Computed values

HgPbTe2 [R-3m] | DFT (r2SCAN) | density of states within about 0.2 eV of the Fermi level 0.314 states/eV per atom | mean Fermi velocity 6.168 10⁵ m/s
AlBAs2 [Pmma] | SCAN (remark: doubtful) | density of states within about 0.2 eV of the Fermi level 0.036 states/eV per atom
211 MAX phase AlNb2C | DFT (PBE) | density of states within about 0.2 eV of the Fermi level 0.408 states/eV per atom
Hf2MoCN2 [P3m1], -1.5% biaxial strain in the (0001) plane | DFT (PBE) | density of states within about 0.2 eV of the Fermi level 0.324 states/eV per atom | energy relative to the unstrained cell 7.288 meV/atom | mean in-plane stress, positive in tension -6.973 GPa
Sn2CuCo [P-3m1], (11-20) plane strained biaxially by -1.5%, remaining dimensions unchanged | DFT (PBEsol) | density of states within about 0.2 eV of the Fermi level 0.605 states/eV per atom | mean Fermi velocity 5.644 10⁵ m/s | energy relative to the unstrained cell 7.134 meV/atom | mean in-plane stress, positive in tension -4.205 GPa
ordered W0.5Mo0.5Si2 [C2/m] | DFT (r2SCAN) | density of states within about 0.2 eV of the Fermi level 0.076 states/eV per atom
VMoC [P3m1] | DFT (LDA) | density of states within about 0.2 eV of the Fermi level 0.468 states/eV per atom | mean Fermi velocity 4.759 10⁵ m/s
AuC6 [P6/mmm], at a pressure of 6 GPa | DFT (PBE) | density of states within about 0.2 eV of the Fermi level 0.156 states/eV per atom
NiPtSTe [R3m] | DFT (LDA) | density of states within about 0.2 eV of the Fermi level 0.681 states/eV per atom | mean Fermi velocity 4.612 10⁵ m/s
ordered Sn0.5Si1.5GeC [Cm], +2% strain along the [100] axis, no transverse cell relaxation | DFT (PBE) | density of states within about 0.2 eV of the Fermi level 0.090 states/eV per atom | energy relative to the unstrained cell 4.720 meV/atom | uniaxial stress, positive in tension 4.477 GPa
TaHfSe4 [P2/m], (100) plane strained biaxially by +2.4%, remaining dimensions unchanged | PBE+D3(BJ) | density of states within about 0.2 eV of the Fermi level 0.378 states/eV per atom | energy relative to the unstrained cell 12.33 meV/atom | mean in-plane stress, positive in tension 3.463 GPa
B2 RuZr | DFT (PBE) | density of states within about 0.2 eV of the Fermi level 0.309 states/eV per atom | mean Fermi velocity 5.956 10⁵ m/s | Drude plasma energy (mean over directions) 4.707 eV | resistivity times mean free path, ρλ (mean over directions) 17.11 10⁻¹⁶ Ω m²
eta-Sn4Au [Ccce] | DFT (PBEsol) (remark: doubtful) | density of states within about 0.2 eV of the Fermi level 0.422 states/eV per atom
PbSi5 [P3m1] | DFT (PBEsol) | density of states within about 0.2 eV of the Fermi level 0.159 states/eV per atom
post-perovskite calcium iridate, at a pressure of 16 GPa | DFT (r2SCAN) (remark: doubtful) | density of states within about 0.2 eV of the Fermi level 0.302 states/eV per atom | largest spin moment on one atom 0.602 μB
MoVZrN3 [P3m1], at a pressure of 4.5 GPa | DFT (PBE) | density of states within about 0.2 eV of the Fermi level 0.591 states/eV per atom
AgNiCuBi [P3m1], on the lattice of AgAuCuBi | RPBE | density of states within about 0.2 eV of the Fermi level 0.479 states/eV per atom
ordered In0.5Ga0.5Se [P4/mmm] | DFT (PBEsol) | density of states within about 0.2 eV of the Fermi level 0.395 states/eV per atom | shear modulus (Hill average) 20.50 GPa | Young's modulus (Hill average) 55.34 GPa | elastic constant C11 81.99 GPa | elastic constant C12 44.28 GPa | elastic constant C13 50.68 GPa
LaC6 [Pm-3m] | r2SCAN+rVV10 | density of states within about 0.2 eV of the Fermi level 0.350 states/eV per atom
Ni3Pt5 [Cmm2], under biaxial strain of +2% in the (100) plane | DFT (PBE) | density of states within about 0.2 eV of the Fermi level 1.628 states/eV per atom | spin polarisation near the Fermi level -52.50 % | largest spin moment on one atom 0.881 μB | energy relative to the unstrained cell 12.66 meV/atom | mean in-plane stress, positive in tension 7.064 GPa
Ni6CSi2 [P-62m] | DFT (LDA) | density of states within about 0.2 eV of the Fermi level 0.285 states/eV per atom
Ga2MgLiGe2 [P3m1] | WC | density of states within about 0.2 eV of the Fermi level 0.291 states/eV per atom
In3Ga [Cmmm] | WC | density of states within about 0.2 eV of the Fermi level 0.439 states/eV per atom
ordered IrGe0.5Si0.5 [Pmn2_1] | DFT (PBE) | density of states within about 0.2 eV of the Fermi level 0.476 states/eV per atom